{"compound": "LiVO3", "space_group": "P21/c", "method": "DFT (r2SCAN)", "net magnetic moment [μB per atom]": 0.0}
{"compound": "B-Ta2O5", "space_group": "C2/c", "system": "no spin", "method": "r2SCAN+U", "density [g/cm³]": 8.75, "measured": "Ta2O5 (rhombic): density 8.2 g/cm³"}
{"compound": "Sc2Hf5O13", "space_group": "R3", "method": "r2SCAN with the gap of HSE06, with independent particles", "highest principal long-wave refractive index": 2.08, "energy of the single oscillator that stands for its dispersion [eV]": 10.5}
{"compound": "BiAlSe2", "space_group": "R-3m", "method": "r2SCAN+rVV10", "shear modulus [GPa]": 22, "Young's modulus [GPa]": 60}
{"compound": "Cu2BeSiSe4", "space_group": "Pmn2_1", "method": "DFT (r2SCAN)", "net magnetic moment [μB per atom]": 0.0}
{"compound": "Tm5Mg2S8", "space_group": "Immm", "method": "DFT (r2SCAN)", "least plasma energy over polarisations [eV]": 4.00, "ratio of the second-greatest to the greatest of the three principal plasma energies": 1, "share of sunlight that a flat surface absorbs [%]": 55, "transmittance of daylight through a film 200 nm thick [%]": 9, "plasmonic quality −ε1/ε2 at 555 nm": 0.00, "reflectance at 555 nm [%]": 7}
{"compound": "Tl2Bi", "space_group": "P-3m1", "method": "DFT-PBEsol", "formation energy [eV per atom]": 0.0}
{"compound": "ordered ZnTe0.25Se0.75", "space_group": "P-43m", "method": "r2SCAN+rVV10", "formation energy [eV per atom]": -0.7}
{"compound": "tetragonal platinum(II) sulfide", "system": "temperature: 300, mass of: S, mass: 79.0", "method": "Boltzmann equation in r2SCAN, with S's mass set to 79", "mean lattice thermal conductivity at 300 K by the Boltzmann equation in r2SCAN, with one element's mass changed [W/(m K)]": 52.80, "lattice thermal conductivity in its best direction at 300 K by the Boltzmann equation in r2SCAN, with one element's mass changed [W/(m K)]": 53.77, "lattice thermal conductivity in its worst direction at 300 K by the Boltzmann equation in r2SCAN, with one element's mass changed [W/(m K)]": 50.87, "ratio of the best direction's lattice thermal conductivity to the worst's at 300 K by the Boltzmann equation in r2SCAN, with one element's mass changed": 1.06, "mean lattice thermal conductivity with one isotope of each element at 300 K by the Boltzmann equation in r2SCAN, with one element's mass changed [W/(m K)]": 53.84, "mean width of the phonons, as a share of their frequency, at 300 K by the Boltzmann equation in r2SCAN, with one element's mass changed [%]": 0.28}
{"compound": "zinc-blende magnesium sulfide", "system": "temperature: 300", "method": "DFT (r2SCAN)", "lattice thermal conductivity along c at 300 K by the Boltzmann equation in r2SCAN [W/(m K)]": 43.33}
{"compound": "NiRh3O6", "space_group": "R3", "method": "DFT (r2SCAN)", "largest atomic moment [μB]": 1.47, "magnetisation [T]": 0.12, "size of the spin polarisation at Fermi level [%]": 84, "lead of parallel spins over the best other order [meV per magnetic atom]": 18}
{"compound": "PbSi2Se2", "space_group": "P-3m1", "method": "r2SCAN+rVV10", "calculated band gap [eV]": 0.8}
{"compound": "La3Bi2Te3", "space_group": "P4/nmm", "method": "r2SCAN+rVV10", "formation energy [eV per atom]": -1.5}
{"compound": "CaHf4TiCo4NiSb6", "space_group": "P3m1", "system": "temperature: 300", "method": "Boltzmann equation in PET-MAD, on a structure that the potential relaxed and DFT didn't", "mean lattice thermal conductivity at 300 K by the Boltzmann equation in a learned potential [W/(m K)]": 5.54, "lattice thermal conductivity in its best direction at 300 K by the Boltzmann equation in a learned potential [W/(m K)]": 7.01, "lattice thermal conductivity in its worst direction at 300 K by the Boltzmann equation in a learned potential [W/(m K)]": 2.60, "ratio of the best direction's lattice thermal conductivity to the worst's at 300 K by the Boltzmann equation in a learned potential": 2.69, "mean lattice thermal conductivity with one isotope of each element at 300 K by the Boltzmann equation in a learned potential [W/(m K)]": 5.59, "mean width of the phonons, as a share of their frequency, at 300 K by the Boltzmann equation in a learned potential [%]": 0.65}
{"compound": "ordered Cs2Mg0.5Zn2.5Te4", "space_group": "I222", "method": "Meep, on r2SCAN with the gap of HSE06", "wire-grid transmittance at 248 nm [%]": 41}
{"compound": "neodymium indate (NdInO3)", "space_group": "P6_3cm", "system": "(11-20)-oriented surface", "method": "r2SCAN+rVV10", "surface energy [J/m²]": 1.1}